Simulation summary

Formula  Symmetry  Case  Theory  Remark  Result
a Si dangling bond (backed by three N) with As in place of the Si near the interface of Si3N4 on the polar faces of Al0.25Ga0.75N  -  1.0 Å into the amorphous Si3N4 from interface 2, the N face, (000-1), of Al0.25Ga0.75N against Si3N4  DFT-HSE06  one site in one model  net spin moment (charge state -1) 1 μB; length of the As atom's shortest bond, to N (charge state -1) 1.861 Å; intrinsic atomic orbital (IAO) charge of the As atom (charge state -1) 0.68 e; largest Hirshfeld spin of one atom, on As (charge state -1) 0.64 μB
Ru substituting for Si at the coincidence interface of tetragonal MoSi2(110) with Ta-terminated WC-type TaN(0001)  -  one solute atom per 0.71 nm², matched at 4:9 surface cells, rotated by 0.1°, TaN strained by 2.8% and 2.5%  DFT-r2SCAN  not checked against measurements; an idealized interface, with no sites tried inside the TaN; may not be fully relaxed; the host has moments that may be an artifact; the conductor would break within itself first  free-surface segregation energy from a substitutional site in bulk MoSi2 (negative if bound) (solute on the TaN fracture surface) -3.01 eV
reactant complex of the gas-phase abstraction Ir(Me-amd)(CO)2 + H → Ir(CH3NC(CH3)NCH2)(CO)2 + H2  -  doublet; Me-amd: N,N'-dimethylacetamidinate  ωB97X-D3(BJ)  -  entropy at 298 K and 1 bar relative to the separated reactants -104.7 J/(mol K); Ir-H distance (additional bond between the two reactants) 1.63 Å; Ir-H Mayer bond order (additional bond between the two reactants) 0.86; total Hirshfeld charge on the first reactant's atoms 0.07 e; net spin population on the first reactant's atoms 0.86
inward diffusion of N at the Si-terminated PtSi(011) surface  -  axes b < a < c, 1.3 N atoms/nm², from its most stable site up to 2.37 Å deep to that 2.37 to 4.73 Å deep  BEEF-vdW + harmonic transition-state theory on rescaled rev-vdW-DF2 geometries and vibrations  not checked against measurements; a whole plane shifted sideways, so it may depend on the slab's size  log10 of the rate constant in s⁻¹ (200 °C) -0.9; log10 of the rate constant in s⁻¹ (300 °C) 1.5; log10 of the rate constant in s⁻¹ (400 °C) 3.3
CoSi  P213  free-standing 1.77 nm thick (111) film, 28 atomic layers, unlike faces with the top one Co-terminated and cut 0.71 Å above the next Si layer, 300 K, current along [1-21]  DFT-r2SCAN  not checked against measurements; magnetic here, unlike the bulk, perhaps spuriously; functionals differ widely on its moments  ballistic conductance per width 1.60 G₀/nm; ballistic conductance per cross-sectional area 0.0699 ×10¹⁵ S/m²; ratio to the bulk's ballistic conductance per area 1.05; ratio to the bulk's conductivity (at the same constant relaxation time) 0.825; share of the ballistic conductance in the majority spin channel 91 %
amorphous In-Zn oxide (In:Zn = 2:1)  -  O atom (neighbours Zn at 1.95 Å (which has 4 O), In at 2.09 Å (6 O), In at 2.11 Å (6 O)), defect-free, quenched sample 2, 1 eV broadening, energy scale calibrated to ZnO's measured peak  r²SCAN with a full core hole  such values missed their lab check; a learned potential made the glass  onset of the O K-edge absorption (where the cross-section reaches 0.25 Mb) 530.93 eV; centroid of the O K-edge absorption (over 528 to 548 eV) 538.60 eV; peak energy of the O K-edge absorption (1st of 5 peaks) 532.5 eV; peak energy of the O K-edge absorption (2nd of 5 peaks) 536.6 eV; peak energy of the O K-edge absorption (3rd of 5 peaks) 538.8 eV; peak energy of the O K-edge absorption (4th of 5 peaks) 541.4 eV
initially bare Ag(111), after adsorbing 13.9 O per nm²  -  reaction H2O(g) → O(surface) + H2(g), 0.86 nm² cell  rev-vdW-DF2//r²SCAN+rVV10  r2SCAN+rVV10 missed its lab check; a rebuilt layer, which a real surface needn't reach  mean reaction energy (from zero up to this coverage) 2.01 eV
clean AlN(10-10)  -  C atom (bonded to 2 H, C and Ga; one of 2 alike) of intact adsorbed GaEt3, coverage 1.08 per nm²  r²SCAN ΔSCF on r²SCAN+rVV10 geometries  not checked against measurements; at best metastable, as a reacted form is lower  core-level C 1s binding-energy shift (relative to C bonded to 2 H, C and Ga in gaseous GaEt3) -0.64 eV; initial-state part of the C 1s shift (relative to C bonded to 2 H, C and Ga in gaseous GaEt3) 0.53 eV; final-state (screening) part of the C 1s shift (relative to C bonded to 2 H, C and Ga in gaseous GaEt3) -1.17 eV
bare Rh(111) substrate  -  ordered monolayer of the carboxylic acid C13H23F3O2 (R-COOH → RCOO* + ½ H2, R = 12,12,12-trifluorododecyl), 4.6 molecules per nm², 2 per cell  BEEF-vdW on rev-vdW-DF2 geometries  not checked against measurements  reaction energy per molecule (from the uncoated surface and the gas, negative if favourable) -1.40 eV; work function of the uncoated surface 5.36 eV
the reaction Al(CH3)3* → Al(CH3)2* + CH3* on Al-terminated RuAl(100) precovered with 13.0 F per nm²  -  1.07 nm² cell  rev-vdW-DF2  this method puts whole depositions too far uphill; the surface itself rearranges; the layer rearranges into a higher form than its reference, and a lower one may exist  reaction energy (each species adsorbed separately) -0.88 eV
cubic Cu  Fm-3m  atomic bromine adsorbed on the (111) surface, unreconstructed, with the A step (close-packed, with a square microfacet), on the vicinal (557) surface with terraces 12.4 Å wide, one Br per 7.6 Å of step, with Br at the step, bonded to 2 Cu of the step's edge  DFT-PBEsol  converged only to about 0.04 eV  change in the work function from the clean surface's 0.30 eV
dissociation of HCN* into CH* and N* on the Si-terminated NbSi2(10-12) surface precovered with 3.9 Si atoms/nm²  -  1.53 nm² cell  harmonic transition-state theory on rev-vdW-DF2  this method missed its lab check on clean surfaces' barriers; the surface itself rearranges; an adsorbed state may be short-lived; the search may have missed a lower arrangement of the layer  log10 of the backward rate constant in s⁻¹ (300 °C, per site at unit coverages) -5.2